DFT (r2SCAN) predicts that InGa3AsBi3 [Amm2] (+1% biaxial strain in the (001) plane) has a longest Ga bond length in the first coordination shell of 2.798 Å and a perpendicular strain ε⊥ along the (001) normal of -1.081 %.